LiF2 in Cmce was studied in SevenNet-l3i5 (machine-learned potential) (remark: doubtful: it includes the strain energy of another functional's geometry), where its formation energy per atom equals -1.8 eV per atom.
PtCo3GeS2 in R-3m was studied in GGA-PBEsol, where its magnetization M equals 0.4 μB per atom.
Within GGA-PBEsol, Ta₃W₂C₅ in R3̄m (remark: without LO-TO splitting) is found to have an ω_max(Γ) of 691 cm-1.
Within r²SCAN, strontium dicarbide-I is found to have a calculated Eg (direct) of 2.839 eV.